Calculated properties

individual Cu adatom on top of the second pseudomorphic Cu layer on Ir(111) by r2SCAN+rVV10 (remark: not checked against measurements; the program warned about an electronic state; the added element's arrangement is assumed) -> surface exchange barrier 0.409 eV
single Mo adatom on a pseudomorphic Pd bilayer on Mo(110) by r2SCAN+rVV10 (remark: not checked against measurements; a lower route may have been missed; a lower site may have been missed; the adatom is metastable, as it's lower once it enters or rearranges the surface; it may sink or react before it hops; the adatom is partly embedded, or the surface buckles under it; probably depends on the cell's size; the added element's arrangement is assumed) -> surface exchange barrier 0.362 eV
single Mo adatom on W(110) with 0.25 ML Bi substituted into the top layer by r2SCAN+rVV10 (remark: not checked against measurements; the search for paths was incomplete; the adatom is metastable, as it's lower once it enters or rearranges the surface; it may sink or react before it hops; a saddle lies slightly off the traced path; the added element's arrangement is assumed) -> surface exchange barrier 0.701 eV